PBEsol on HSE06 geometries gives a gallium–gallium defect pair (Ga_As–Ga_As) in GaAs (gallium arsenide) (charge +1, spin 1/2, about Cs symmetry) (remark: the ground state is unsure) a total spin population on the As atoms of 0.47 electrons and a total spin population on the Ga atoms of 0.53 electrons.